First-principles data

orthorhombic Sc2HfO in #65
functional: GGA-PBEsol
room-temperature resistivity: 46 micro-ohm cm

tetragonal Ti3HfCN3 in #99
functional: GGA-PBEsol
room-temperature resistivity: 27 micro-ohm cm

Sr2Zn in I4/mmm
functional: r²SCAN
room-temperature resistivity: 22 micro-ohm cm

monoclinic La2ScZrP4 in #10
functional: GGA-PBEsol
room-temperature resistivity: 20 micro-ohm cm

tetragonal CaLuZn in #107, on the lattice of CaLaZn
functional: GGA-PBEsol
room-temperature resistivity: 41 micro-ohm cm

MgRh2AgB in P4/mmm
functional: r²SCAN
room-temperature resistivity: 46 micro-ohm cm

rhombohedral CdB in #166, on the lattice of MgB
functional: GGA-PBEsol
room-temperature resistivity: 7 micro-ohm cm

hexagonal ordered SrZnGe0.5Sn0.5 in #187
functional: GGA-PBEsol
remark: doubtful
room-temperature resistivity: 110 micro-ohm cm

rhombohedral Ti3VCN3 in #160
functional: GGA-PBEsol
room-temperature resistivity: 43 micro-ohm cm

hexagonal Zr4InSiN2 in #187
functional: GGA-PBEsol
room-temperature resistivity: 33 micro-ohm cm

Zr2Sn in I4/mmm
functional: r²SCAN
room-temperature resistivity: 45 micro-ohm cm

tetragonal W5Mo in #123
functional: r²SCAN
room-temperature resistivity: 5 micro-ohm cm

orthorhombic Pt3Pd in #65
functional: GGA-PBEsol
room-temperature resistivity: 9 micro-ohm cm

trigonal NbMoSi2 in #156, on the lattice of NbMoAs2
functional: r²SCAN
remark: doubtful
room-temperature resistivity: 96 micro-ohm cm

tetragonal Cu5InTe in #123
functional: r²SCAN
room-temperature resistivity: 16 micro-ohm cm

trigonal Mo2IrAl9 in #149
functional: GGA-PBEsol
room-temperature resistivity: 50 micro-ohm cm

hexagonal HfTa2Nb3N6 in #187
functional: r²SCAN
room-temperature resistivity: 33 micro-ohm cm

tetragonal Hf3ZrCN2 in #107
functional: r²SCAN
room-temperature resistivity: 39 micro-ohm cm

MgZnGe in F-43m
functional: r²SCAN
remark: doubtful: two programs disagree under PBEsol
room-temperature resistivity: 20 micro-ohm cm

tetragonal Hf4CN3 in #123
functional: GGA-PBEsol
room-temperature resistivity: 13 micro-ohm cm

tetragonal Ni3InAl2 in #123
functional: GGA-PBEsol
room-temperature resistivity: 7 micro-ohm cm

TiCu2Ga in Fm-3m
functional: r²SCAN
room-temperature resistivity: 18 micro-ohm cm

trigonal TiV2RuN4 in #164
functional: r²SCAN
room-temperature resistivity: 43 micro-ohm cm

orthorhombic La2NiCu3 in #25
functional: r²SCAN
room-temperature resistivity: 34 micro-ohm cm